YbAgO2 (R-3m) by r2SCAN and HSE06 → static dielectric constant κ 9